Simulation summary

With RPBE, we obtain for the (Nb(Mo)–N(S)) defect complex in molybdenite (MoS₂) in P6₃/mmc, No. 194 (2H polytype, at the measured lattice, charge -1, Cs symmetry, local vibrational mode: the highest of 4) a harmonic vibrational frequency of 581 cm^-1.
With HSE06 ΔSCF on r2SCAN+rVV10 geometries, we obtain for an F atom (bonded to C, and to Zr of the surface) of intact adsorbed hexafluorobutadiene on OH-terminated m-ZrO₂(1̄11) (4.5 bridging OH nm⁻²) (coverage 0.75 per nm²) (remark: not checked against measurements) a F 1s core-level shift relative to F bonded to C in gas-phase C₄F₆ (heavy-atom neighbor at 1.31 Å) of -3.42 eV.
With HSE06, we obtain for H interstitial near the amorphous La₂O₃/amorphous HfO₂ interface (3.8 Å into the amorphous HfO2 from interface 1, bonded to 1 O at charge +1, bonded to 2 Hf + 2 La at charge -1) (remark: one site in one model; this method missed its lab check) a Fermi contact coupling of 17O at the atom carrying the most spin, charge state 0 of -145.1 MHz.
With r2SCAN+rVV10 on r2SCAN geometries, we obtain for cleavage fracture on a (111) plane decorated with Zn_Ir substitutional defects in Ir in Fm3̄m, No. 225 (3.91 Zn per nm² or 1 per 4 primitive cells of the plane, neutral cell, cut between atomic planes 2.22 Å apart) (remark: not checked against measurements) a Griffith work of fracture after relaxation (both fracture surfaces together) of 5.70 J/m².
Calculations on a C atom (bonded to 3 H and C; one of 6 alike) of intact adsorbed W(NtBu)2(NMe2)2 on bare Mo(110) surface (coverage 0.65 per nm²) with RPBE ΔSCF on r2SCAN+rVV10 geometries (remark: its lab check passed, but had no case like this; partly dissociated, with a bond stretched by over 18%; at best metastable, as a reacted form is lower) yield a C 1s BE (vs. E_F, one-point calibration to experiment) of 284.46 eV.
With r2SCAN-D4/SMD//B3LYP-D4, we obtain for the aqueous cleavage of the Si-O bond of Si(NH2)2(OH)-OSiH3 (a cluster model of silicon oxynitride) by HF with H3PO4 (3 further explicit waters, etchant at 1 mol/L, its parts already together, an alternative to the lowest path found, associative path) (remark: this method missed its lab check) an effective activation Gibbs energy at 25 °C (maximum rise above the lowest preceding minimum, reactants included) of 60.9 kJ/mol.
Calculations on the (Zn(Ga)–N(O)) defect complex in ZnGaInO₄ in P2/m, No. 10 (with its cations ordered, on the O site with 2 Ga + 2 Zn neighbours at a mean 2.03 Å, net spin 1 μB at charge -1 and 0 μB at charge -2) with DD-r2SCAN (remark: the pair isn't bound at some charges; such barriers missed their lab check, and real ones can be far lower) yield a classical electron-capture energy barrier from the crossing of the configuration-coordinate curves, initial charge -1 of 0.08 eV, an activation barrier for capture of an electron at charge -1, Marcus model of 0.07 eV, a classical hole-capture energy barrier from the crossing of the configuration-coordinate curves, initial charge -2 of 2.20 eV and an E_b (Marcus), hole capture, q = -2 of 0.86 eV.
Calculations on the reaction AlH3(N(CH3)3)* → AlH3* + N(CH3)3* on Al/Sc-terminated Al3Sc(111) precovered with 5.2 I per nm² (1.16 nm² cell) with r2SCAN+rVV10//rev-vdW-DF2 (remark: the same calculation in rev-vdW-DF2 missed its lab check on clean surfaces' barriers; the layer rearranges into a higher form than its reference, and a lower one may exist; no saddle was found on the path) yield an E_max(proposed path) − E(adsorbed reactant) of 1.24 eV.
Calculations on Si on C's site next to Si on C's site in 4H-SiC in P63mc (in its lowest form at each charge) with r2SCAN (remark: not checked against measurements) yield an algebraically smallest eigenvalue of P_ij, the elastic dipole tensor, in the 0 charge state (positive if the crystal expands) of 40.2 eV, an intermediate eigenvalue of the elastic dipole tensor in charge state 0 (positive for lattice expansion) of 45.6 eV and a maximum eigenvalue of the elastic dipole tensor P_ij for q = 0 (positive = expansive) of 46.7 eV.
With r2SCAN, we obtain for the (v(Ge)–N(Ge)) defect complex in diamond-cubic Ge (at the measured lattice, charge -3, C3v symmetry, local vibrational mode: the only one, 2-fold degenerate) a mode kinetic energy fraction on the defect N of 0.92, a maximum kinetic energy distribution (KED) fraction among the 3 germanium atoms 1.96 Å from the defect's nitrogen of 0.03, a fraction of the mode's kinetic energy on a Ge atom 1.96 Å from the defect's N atom (2nd largest fraction among 3 such atoms) of 0.03 and a fraction of the mode's kinetic energy on a Ge atom 1.96 Å from the defect's N atom (3rd largest fraction among 3 such atoms) of 0.03.
Calculations on the band of the rock of CH3 bonded to Si (the higher in wavenumber of 2 such; 2 modes per cell) at the reacting site after the step SiMe3(NMe2) → SiMe3* + NMe2* on hexagonal-phase La₂O₃(0001), bare (1.2 nm² cell) with PBEsol (remark: such values missed their lab check in r2SCAN+rVV10; the product may have lower forms) yield a mean harmonic wavenumber weighted by IR intensity of 824 cm^-1.
With ωB97X-D3(BJ), we obtain for the gas-phase abstraction Sc(Me-amd)Cp2 + OH → Sc(CH3NC(CH3)NCH2)Cp2 + H2O (Me-amd: N,N'-dimethylacetamidinate) a S(products) − S(reactants) at 298 K and 1 bar of -2.5 J/(mol K) and a ΔZPE of reaction of -1.3 kJ/mol.